Computed values

Task: estimate the harmonic free energies on r2SCAN+rVV10//rev-vdW-DF2 result for the CO/MoSi2(110) adlayer (tetragonal, Mo/Si-terminated substrate) (1.25 nm² surface supercell) (remark: not checked against measurements; rough, and ignores reactions).
Answer: equilibrium surface coverage at 200 °C under 10 Pa of CO 5.6 per nm², equilibrium surface coverage at 300 °C under 10 Pa of CO 5.6 per nm² and equilibrium surface coverage at 400 °C under 10 Pa of CO 5.6 per nm²